Simulation summary

rev-vdW-DF2 on r²SCAN+rVV10 geometries gives one Ne atom in amorphous SiO2 structure of typical density obtained via bond-switching moves (diffusion bottleneck of a single cell, in an Si8O8 ring, centered 2.15 Å from the closest atom of the guest-free glass, closest contact d(Ne–O) = 2.43 Å) (remark: the same calculation in r2SCAN+rVV10 missed its lab check on average over such films; the glass is a bond-switching model) a barrier to permeation (highest point of the easiest path through the glass, relative to the free gas) of 0.52 eV and a barrier to diffusion (highest point of the easiest path through the glass, relative to the lowest site) of 0.63 eV.